Computed values

Crystal; Space group; System; Method; Remark; Result
BaCo2Ge; P63/mmc; at 1.5 gigapascals; LDA; doubtful; "magnetocrystalline anisotropy energy (positive for an easy axis) -0.049 meV/atom; MAE per unit volume (positive for easy-axis anisotropy) -0.412 MJ/m³; μ_orb of the most magnetic element 0.020 μB"
GdSn3; Pm-3m; -; LDA (VWN); not the ground state; "density of electronic states g(E) within roughly 0.2 eV on either side of the Fermi level 0.696 states/eV per atom; electron spin polarization in an energy window around E_F -30.55 %; max. atomic spin moment m_s 6.814 μB"
MnAu3Ga; P21/m; -; SevenNet-0 (machine-learned potential); -; lowest optical-branch frequency at the BZ center (negative for an imaginary mode) 23.33 cm^-1
Ba4ZnO5; I4; -; HSE06; -; V/N 19.2 Å³ per atom